First-principles data

Q: What does r²SCAN give for tetragonal Nb4Ni3PtSi8 (I-42m)?
A: The calculated density is 7.121 g/cc, the mean nearest-neighbor separation is 2.456 angstrom, the lattice parameter a is 5.062 angstrom, the cell length c is 17.61 angstrom, the mean nearest-neighbour (NN) distance of nickel for a coordination number of 8 is 2.432 angstrom and the mean nearest-neighbour (NN) distance of platinum for a coordination number of 8 is 2.467 angstrom.

Q: What does DD-PBE0 give for Bi at the Hf position (Bi(Hf)) in monoclinic HfGeO4 (C2/c) (substituted fraction x = 1/4)?
A: The calculated largest spacing between adjacent energy levels near the Fermi level is 3.798 eV and the calculated HOMO-LUMO gap is 0.000 eV.

Q: What does r²SCAN+D4 give for a neutral Bi-on-S antisite in KBiSTe (R3m) (28-atom cell, from the pure elements)?
A: The formation energy E_f is 2.82 eV.

Task: estimate the r²SCAN-L result for monoclinic Si2CN4 (Pc).
Answer: calculated largest spacing between adjacent energy levels near the Fermi level 4.622 eV and calculated HOMO-LUMO gap 4.622 eV

Q: What does TM give for cubic AuSnSb(001) (P213) (slab thickness = 10.0 Å) (remark: doubtful: it includes the strain energy of another functional's geometry)?
A: The surface formation energy is 0.54 J m⁻².

Task: estimate the r²SCAN+rVV10 result for tetragonal CaRu2GeAs(100) (I4mm) (slab thickness = 4.2 Å) (remark: doubtful: it includes the strain energy of another functional's geometry).
Answer: surface formation energy 1.85 J m⁻²

Task: estimate the r²SCAN+rVV10 result for a sheet of Mg2VI6 (C2/m) (1 layer).
Answer: ΔHf -1.31 eV/atom

Task: estimate the LDA result for rhombohedral CoPtNi5(11-20) (R3m) (slab thickness = 6.4 Å).
Answer: electron work function 4.60 eV

Q: What does LDA give for a sheet of Sc2BiSbTe6 (Pm) (2 layers) (remark: doubtful)?
A: The ionisation energy is 3.94 eV.

Task: estimate the PBEsol result for H at the O position (H(O)) (next to 2 Cu) in orthorhombic Ba2CuO3 (Immm) (substituted fraction x = 1/15).
Answer: average DOS within approximately ±0.4 eV of the Fermi level 0.154 states/eV per atom

Q: What does r²SCAN give for Ti substituting for Mo in W3MoSi8 (P4/mmm) (1 in 4)?
A: The lattice parameter a is 3.207 angstrom, the cell length c is 15.66 angstrom, the doped-site bond distance d_avg, averaged over the 10 nearest neighbours is 2.605 angstrom and the change in cell volume per atom is 0.150 %.

Task: estimate the PET-MAD-S 1.6 (machine-learned potential) result for Y2TeSe2 (C2/m).
Answer: ΔHf -2.04 eV/atom

Task: estimate the r²SCAN result for Ag at the Mn position (Ag(Mn)) in tetragonal MnFe3Co3Pt (P4mm) (substituted fraction x = 1/4) (remark: not the ground state; doubtful: it includes the strain energy of another functional's geometry).
Answer: energy of substitution 1.44 eV

Task: estimate the r²SCAN+rVV10 result for orthorhombic CoGe(001) (Pnma) (slab thickness = 6.0 Å).
Answer: surface formation energy 2.26 J m⁻²

Q: What does HSE06 give for triclinic Ti2Nb4CN5 (P1)?
A: The average DOS within approximately ±0.4 eV of the Fermi level is 0.341 states/eV per atom.

Task: estimate the PBEsol result for the (110) surface of Y3Cu2 (Cmmm) (4.2 Å film).
Answer: average DOS within approximately ±0.2 eV of the Fermi level 1.183 states/eV per atom

Q: What does sX-LDA give for monoclinic Cs2NH5(010) (Cm) (slab thickness = 8.8 Å)?
A: The calculated band gap Eg is 2.99 eV.

Task: estimate the HSE06 result for In at the Ga position (In(Ga)) (site 3 of 4) in monoclinic Ga8PAs7 (P2) (substituted fraction x = 1/16).
Answer: calculated largest spacing between adjacent energy levels near the Fermi level 1.433 eV and calculated HOMO-LUMO gap 1.433 eV

Q: What does r²SCAN give for the (10-10) surface of ZrFeSb (P63mc) (11.2 Å film)?
A: The average DOS within approximately ±0.2 eV of the Fermi level is 0.460 states/eV per atom, the spin polarization near the Fermi level is -26.61 % and the largest local spin magnetic moment μ_spin is 3.028 Bohr magnetons.

Q: What does PBEsol give for a neutral Zn antisite on the Cu site (Zn(Cu)) (5-fold site) in monoclinic La3Cu4Zn7 (C2/m) (supercell of 28 atoms) (remark: doubtful: it relaxed to a cell whose proportions differ from the given one's by over 8%)?
A: The average DOS within approximately ±0.4 eV of the Fermi level is 0.541 states/eV per atom.

Task: estimate the r²SCAN+rVV10 result for cubic WO2(110) (Fm-3m) (slab thickness = 5.2 Å).
Answer: average DOS within approximately ±0.2 eV of the Fermi level 0.985 states/eV per atom

Task: estimate the HSE06 result for a neutral As-on-Ti antisite in TiCrAs (P-62m) (27-atom cell).
Answer: average DOS within approximately ±0.4 eV of the Fermi level 0.329 states/eV per atom, spin polarization near the Fermi level -1.38 %, net μ_spin per cell 18.15 Bohr magnetons and largest local spin magnetic moment μ_spin 2.958 Bohr magnetons

Q: What does PBEsol give for Br at the O position (Br(O)) (site 1 of 3) in orthorhombic Sr2ZnO3 (Pnma) (substituted fraction x = 1/24)?
A: The energy of substitution is 4.02 eV.

Q: What does HSE06 give for rhombohedral Al5As3Sb2(11-20) (R3m) (slab thickness = 8.3 Å)?
A: The ionisation energy is 5.53 eV.